{"formula": "TiNbGe", "sg": "Pmm2", "xc": "rSCAN", "density of states within about 0.2 eV of the Fermi level [states/eV per atom]": 0.524}
{"formula": "Ta2S5", "sg": "Cmmm", "xc": "HISS", "density of states within about 0.2 eV of the Fermi level [states/eV per atom]": 0.155}
{"formula": "Nb3Mo3RuIr", "sg": "Pmm2", "xc": "r2SCAN+SOC", "density of states within about 0.2 eV of the Fermi level [states/eV per atom]": 0.932}
{"formula": "ordered VGe0.5Si1.5", "sg": "Amm2", "case": "lattice fixed to that of W2GeSi3", "xc": "PBEsol", "density of states within about 0.2 eV of the Fermi level [states/eV per atom]": 0.448, "Drude plasma energy (mean over directions) [eV]": 4.574, "resistivity times mean free path, ρλ (mean over directions) [10⁻¹⁶ Ω m²]": 12.23}
{"formula": "V4MoAl", "sg": "P4/mmm", "xc": "HSE06", "density of states within about 0.2 eV of the Fermi level [states/eV per atom]": 0.493}
{"formula": "Sc3ZnGa3Ge2", "sg": "P-62m", "xc": "OFR2", "density of states within about 0.2 eV of the Fermi level [states/eV per atom]": 0.429}
{"formula": "RhNiIn2", "sg": "Fm-3m", "xc": "LDA (VWN)", "density of states within about 0.2 eV of the Fermi level [states/eV per atom]": 0.642, "mean Fermi velocity [10⁵ m/s]": 5.335}
{"formula": "BaNiSn2", "sg": "R-3m", "xc": "r2SCAN+SOC", "density of states within about 0.2 eV of the Fermi level [states/eV per atom]": 0.419, "mean Fermi velocity [10⁵ m/s]": 5.798}
{"formula": "ScCuCoGa", "sg": "F-43m", "case": "lattice fixed to that of ScIrCoGa", "xc": "r²SCAN", "density of states within about 0.2 eV of the Fermi level [states/eV per atom]": 0.361, "mean Fermi velocity [10⁵ m/s]": 4.714, "spin polarisation near the Fermi level [%]": 16.45, "largest spin moment on one atom [μB]": 1.630, "Drude plasma energy (mean over directions) [eV]": 4.087, "resistivity times mean free path, ρλ (mean over directions) [10⁻¹⁶ Ω m²]": 16.55}
{"formula": "Ga3AlAs3N", "sg": "Pmm2", "case": "on the lattice of Ga3AlP3N", "xc": "PBEsol", "density of states within about 0.2 eV of the Fermi level [states/eV per atom]": 0.046}
{"formula": "V2MoS5Te", "sg": "P3m1", "xc": "HSE06+D3(BJ)", "density of states within about 0.2 eV of the Fermi level [states/eV per atom]": 0.086, "spin polarisation near the Fermi level [%]": 17.53, "largest spin moment on one atom [μB]": 1.270}
{"formula": "HfGaAs", "sg": "P4/nmm", "xc": "HSE12s", "density of states within about 0.2 eV of the Fermi level [states/eV per atom]": 0.514}
{"formula": "LaCu2Ag3", "sg": "P6/mmm", "xc": "HSE06", "density of states within about 0.2 eV of the Fermi level [states/eV per atom]": 0.604}
{"formula": "RuGaGe", "sg": "F-43m", "xc": "HSE06", "density of states within about 0.2 eV of the Fermi level [states/eV per atom]": 0.465, "mean Fermi velocity [10⁵ m/s]": 8.541}
{"formula": "NiAs-type titanium arsenide", "case": "under 2 GPa", "xc": "PBEsol", "density of states within about 0.2 eV of the Fermi level [states/eV per atom]": 0.783, "mean Fermi velocity [10⁵ m/s]": 3.081, "Drude plasma energy (mean over directions) [eV]": 3.488, "Drude plasma energy (in the basal plane) [eV]": 3.056, "Drude plasma energy (along c) [eV]": 4.222, "resistivity times mean free path, ρλ (mean over directions) [10⁻¹⁶ Ω m²]": 12.95}
{"formula": "Zr2TiTe6", "sg": "C2/m", "xc": "rVV10", "density of states within about 0.2 eV of the Fermi level [states/eV per atom]": 0.370, "shear modulus (Hill average) [GPa]": 18.65, "Young's modulus (Hill average) [GPa]": 46.55, "Poisson's ratio (Hill average)": 0.248}